DFT results

[r²SCAN + Landauer transport] Σ51 (117)[1-10] symmetric tilt grain boundary in fcc Rh (remark: this method missed its lab check): AR = 0.401 fΩ m², R̄ = 48.7 %, G/A (Landauer) = 1.216 ×10¹⁵ S/m²
[PBEsol + spin-orbit coupling + Landauer transport] the Σ41 (540)[001] symmetric tilt grain boundary in fcc Ir (remark: the same calculation in r2SCAN missed its lab check): AR = 0.339 fΩ m², R̄ = 39.6 %, G/A (Landauer) = 1.168 ×10¹⁵ S/m²
[r²SCAN + Landauer transport] Σ5 (11 7 0)/(13 1 0)[001] asymmetric tilt grain boundary in bcc Mo (remark: this method missed its lab check; may not be converged): AR = 0.882 fΩ m², average reflection probability R for electrons incident from the (11 7 0) grain = 50.9 %, average reflection probability R for electrons incident from the (13 1 0) grain = 52.6 %, G/A (Landauer) = 0.5865 ×10¹⁵ S/m²
[PBEsol + Landauer transport] CsCl-type NiAl(110) / C (3.4 atoms/nm²) / CsCl-type NiAl(110) stack, listed in order from bottom to top, close-packed rows aligned in plane (remark: the same calculation in r2SCAN missed its lab check on sharp joins of pure metals; an idealized interface): AR = 0.322 fΩ m², R̄ = 24.9 %, G/A (Landauer) = 0.7741 ×10¹⁵ S/m²
[LAK + Landauer transport] Σ77 (8-23)[11-2] symmetric tilt grain boundary in fcc Cu (remark: the same calculation in r2SCAN missed its lab check): AR = 0.149 fΩ m², R̄ = 14.5 %, G/A (Landauer) = 0.9714 ×10¹⁵ S/m²
[r²SCAN + Landauer transport] Σ31 (651)[-111] symmetric tilt grain boundary in bcc Ta (remark: this method missed its lab check; may depend on the cell's size): AR = 0.526 fΩ m², R̄ = 47.4 %, G/A (Landauer) = 0.9018 ×10¹⁵ S/m²
[PBEsol + Landauer transport] the Σ3 (111)[1-10] symmetric tilt grain boundary in bcc W (remark: the same calculation in r2SCAN missed its lab check): AR = 1.41 fΩ m², R̄ = 56.7 %, G/A (Landauer) = 0.4027 ×10¹⁵ S/m²